| crystal | case | theory | remark | ⁶⁹Ga quadrupole coupling constant [MHz] | Voronoi atomic spin population ρ [electrons] |
|---|---|---|---|---|---|
| gallium mononitride (GaN) | Ge_{Ga}–V_{Ga}, charge +1, spin 3/2, about C1 symmetry, nucleus: Ga with 4 N at 1.92 to 1.97 Å, 4.77 Å from the atom with the most spin | PBEsol on HSE06 geometries | the ground state is unsure | -13.4 | -0.002 |